Compound, Case, Functional, Remark, Result
Si–N bond cleavage in the silicon nitride cluster model Si(NHSiH3)2(OH)-NHSiH3 by two HF molecules in aqueous solution, "with 3 extra water molecules treated explicitly, 1 mol L⁻¹ preassembled etchant, via an associative pathway", ωB97M-V/C-PCM//B3LYP-D4, this method missed its lab check; the change with temperature is unreliable; ωB97M-V's Si-N barriers are far below those from measured etch rates, log10(k_Eyring/s⁻¹) per bond at 80 °C with 1 mol/L pre-associated etchant 5.1
aqueous cleavage of the Si-H bond of SiH(SiH3)2-H (a cluster model of silicon) by acid hydrolysis with H3O⁺, "reactants plus 3 explicit H2O, etchant conc. 1 M, direct non-adduct route", PBE0-D3(BJ)/SMD//B3LYP-D4, "this method missed its lab check; the change with temperature is unreliable; probably too high, as the hydronium must stay beside the bond", log10 of the Eyring rate constant per bond (s⁻¹) at 80 °C and 1 M etchant -8.4; log10 of the Eyring rate constant per bond (s⁻¹) at 160 °C and 1 M etchant -6.2
aqueous-phase scission of the germanium–sulfur bond in GeH2(OH)-SGeH3 (a molecular model for GeS2) by the OH⁻ ion, "with 3 extra explicit water molecules and 1 M etchant, via an associative route", r2SCAN-D4/SMD//B3LYP-D4, this method missed its lab check; the change with temperature is unreliable, log10 of the Eyring rate constant per bond (s⁻¹) at 80 °C and 1 M etchant 4.9
aqueous-phase Si–H hydrolysis by H2O in the SiH(SiH3)2-H cluster model of Si, "associative mechanism, in pure water, 4 extra water molecules treated explicitly", ωB97M-V/C-PCM//B3LYP-D4, this method missed its lab check; the change with temperature is unreliable, common logarithm of the transition-state theory (TST) rate per bond per second in pure water at 80 °C -8.8; common logarithm of the transition-state theory (TST) rate per bond per second in pure water at 160 °C -6.6
hydrolytic cleavage of the scandium–oxygen bond of the Sc2O3 model compound ScF2(H2O)-OSc(OH)2(H2O) by H3O⁺ in aqueous acid, "3 additional explicit water molecules, 1 M etchant, hydrolysis", LC-ωPBE-D3(BJ)/SMD//B3LYP-D4, "this method missed its lab check; the change with temperature is unreliable; the metal has fewer neighbors than in many solids, so may react far more easily than its film; the metal may hold too few waters; ωB97M-V's barriers on metals are below measured ones; forms with a further bridge, which can be much lower, were left out", log10 of the Eyring rate constant per bond (s⁻¹) at 80 °C and 1 M etchant 4.9; log10 of the Eyring rate constant per bond (s⁻¹) at 160 °C and 1 M etchant 6.1
cleavage of the Ge–O bond of Ge(OH)3-OH by HF in the presence of H3O⁺ in water, "with 3 extra water molecules treated explicitly, 1 mol L⁻¹ preassembled etchant, via an associative pathway", ωB97M-V/C-PCM//B3LYP-D4, this method missed its lab check; the change with temperature is unreliable, log10(k_Eyring/s⁻¹) per bond at 80 °C with 1 mol/L pre-associated etchant 4.9
"breaking of the B-O bond in a cluster model of B2O3, B(OH)2-OB(OH)2, on reaction with H3PO4 in the aqueous phase", "with 3 extra explicit water molecules and 1 M etchant, via an associative route", PBE0-D3(BJ)/SMD//B3LYP-D4, this method missed its lab check; the change with temperature is unreliable, log10 of the Eyring rate constant per bond (s⁻¹) at 80 °C and 1 M etchant 4.4; log10 of the Eyring rate constant per bond (s⁻¹) at 160 °C and 1 M etchant 4.0
Ge-Ge bond cleavage by HF in the germanium cluster model GeH2(OH)-GeH3 in water, "with 3 extra explicit water molecules and 1 M etchant, via an associative route", PBE0-D3(BJ)/SMD//B3LYP-D4, this method missed its lab check; the change with temperature is unreliable; ωB97M-V's barriers for Ge and SiGe are far above those from measured etch rates, log10 of the Eyring rate constant per bond (s⁻¹) at 80 °C and 1 M etchant -9.1